Simulation summary

Si0.5Ge0.5(100)-2×1 with one H saturating the dangling bond of each dimer atom, etch step Cl2(g) → Cl (on a further Ge) + Cl (on a further Si), with the surface's Si-Ge parted (the first reaction of Cl2 near the Ge-Si back bond of (*Ge)(*Si)(*SiH)GeH), at a site with one Ge that starts bonded to H at 1.54, Si at 2.40, Si at 2.46 and Ge at 2.44 Å, 1.22 nm² cell by r2SCAN+rVV10 (remark: one random arrangement of the alloy) => Cl-Cl distance at the transition state (a bond that the reaction breaks) 2.27 Å
monolayer WSe2, etch step Cl2(g) → Cl (held as an anion, near the surface but with no covalent bond to it) + Cl (on 1 Se) (Cl2 breaking its Cl-Cl bond), 1.51 nm² cell by r2SCAN+rVV10 => Cl-Cl distance at the transition state (a bond that the reaction breaks) 3.29 Å